the gas-phase dissociation Zr(MeCp)2Me⁺ → Zr(MeCp)2⁺ + CH3 | ωB97M-V//ωB97X-D3(BJ) (remark: not checked against measurements) | dissociation energy at 0 K: 2.47 eV
NiAs-type platinum monobismuthide [P63/mmc] | r2SCAN+SOC + Boltzmann transport (remark: the same calculation in r2SCAN missed its lab check) | electron mean free path at 295 K, as ρλ over the phonon-limited resistivity (along a): 7.13 nm | electron mean free path at 295 K, as ρλ over the phonon-limited resistivity (along c): 6.78 nm | current-weighted electron mean free path at 295 K (along a): 7.42 nm | current-weighted electron mean free path at 295 K (along c): 7.63 nm
amorphous SiO2 with 4.1 OH per nm², etch step (*O)SiF3 + HF(g) + HF(g) → *OH + HF(g) + SiF4(g) (HF breaking the last Si-O back bond, with a second HF as the proton's relay; once the site has reacted with 2 HF), at a site where one Si atom starts bonded to F at 1.56, F at 1.57, F at 1.57, O at 1.60 Å, 1.45 nm² cell | RPBE//r2SCAN+rVV10 (remark: r2SCAN+rVV10 missed its lab check on barriers; a higher saddle may lie on the way; one patch of a glass that a learned potential made; one site of one small amorphous model; the surface is metastable, as it has a lower form) | activation barrier (from the adsorbed state): 1.06 eV | transition-state energy (relative to the separated reactants): 0.72 eV | reverse barrier (from the adsorbed products): 1.18 eV
zinc blende Ge0.5Si0.5 [F-43m], aluminum interstitial defect (Al_i), ordered approximant, net defect charge +1 e, 1×10²⁶ defects/m³, e-ph scattering omitted | r2SCAN + T-matrix and Boltzmann transport (remark: this method missed its lab check on dopants that give free carriers; the real, disordered material conducts heat much less well) | lattice thermal conductivity at 300 K (free paths limited by boundaries to 20 nm): 8.12 W/(m K) | lattice thermal conductivity at 300 K (free paths limited by boundaries to 100 nm): 17.7 W/(m K) | lattice thermal conductivity at 300 K (free paths limited by boundaries to 1000 nm): 37.1 W/(m K)
Ir [Fm-3m], B migration by the interstitial mechanism | DFT (r2SCAN) (remark: this method missed its lab check on diffusivities) | migration barrier for diffusion in three dimensions (without zero-point energy): 2.37 eV | migration barrier for diffusion in three dimensions (with zero-point energy): 2.34 eV
H migration at Ru(0001) (toward the bulk), 1.7 H/nm², most stable surface site → most stable subsurface site within the top 2.15 Å, no tunneling correction | rev-vdW-DF2 + harmonic transition-state theory | log10 of the rate constant in s⁻¹ (200 °C): 1.3 | log10 of the rate constant in s⁻¹ (300 °C): 3.4 | log10 of the rate constant in s⁻¹ (400 °C): 4.8
Mn-doped Σ9 (221)[1-10] symmetric tilt grain boundary in fcc Cu, Cu-site substitution, solute areal density 1.3 nm⁻² | PBEsol + Landauer transport (remark: the same calculation in r2SCAN missed its lab check on pure metals' clean boundaries; the functionals differ widely on the added resistance; what a magnetic solute adds depends strongly on the functional; may not be converged) | specific resistance added to the clean boundary's: 0.034 fΩ m² | specific resistance: 0.280 fΩ m² | mean electron reflection probability: 24.2 % | Landauer conductance per area: 0.8641 ×10¹⁵ S/m²
the reaction Rh(acac)(cod)* → Rh(cod)* + acac* on Rh(111) precovered with 3.8 NH per nm², 1.57 nm² cell, acac: acetylacetonate, cod: 1,5-cyclooctadiene | harmonic transition-state theory on RPBE//rev-vdW-DF2 (remark: any barrier to entering the layer is left out; DFT didn't follow the whole path; may be too fast, as any rise to the separated fragments isn't counted) | log10 of the reaction probability per collision from the gas (300 °C, if the layer doesn't block it): -22.2